Computed values

Task: estimate the HSE06 result for MoPd2Ge3 (Pmc21).
Answer: density of states within about 0.4 eV of the Fermi level 0.235 states/eV per atom

Q: What does PBEsol give for Ir substituting for Ru (8-fold site) in Y3NbRu4 (P4/mmm) (1 in 16)?
A: The density of states within about 0.4 eV of the Fermi level is 0.522 states/eV per atom.

Task: estimate the r2SCAN+D3(BJ) result for Zr substituting for Hf in ScHfTe4 (P2/m) (1 in 4).
Answer: density of states within about 0.4 eV of the Fermi level 0.376 states/eV per atom

Q: What does r2SCAN give for P substituting for S (P_S) (site 1 of 3) in trigonal TiPt4S3Se7 (P3m1, No. 156) (sublattice concentration 1/9)?
A: The density of states within about 0.4 eV of the Fermi level is 0.195 states/eV per atom.

Task: estimate the LDA result for cubic Mg-Hf-Cu compound MgHfCu4 (F-43m, No. 216).
Answer: density of states within about 0.4 eV of the Fermi level 0.422 states/eV per atom

Q: What does r2SCAN+SOC give for orthorhombic Nb-W-Mo compound NbW3Mo2 (Imma, No. 74)?
A: The density of states within about 0.4 eV of the Fermi level is 0.423 states/eV per atom.

Task: estimate the HSE06 result for a neutral Ta-on-Zr antisite defect (Ta_Zr) in cubic Zr-Ta-Co compound ZrTaCo4 (F-43m, No. 216) (24-atom simulation cell).
Answer: density of states within about 0.4 eV of the Fermi level 0.484 states/eV per atom, spin polarisation near the Fermi level 36.51 %, net spin moment of the cell 22.79 μB and largest spin moment on one atom 1.849 μB

Q: What does rev-vdW-DF2 give for AlB2-type NbB2 (P6/mmm)?
A: The density of states within about 0.4 eV of the Fermi level is 0.320 states/eV per atom.